First-principles data

1. trigonal Au6GeBi2 (P-3m1): r2SCAN magnitude of the Bi quadrupole coupling constant 59.6 MHz, highest-frequency Bi NQR line 9.93 MHz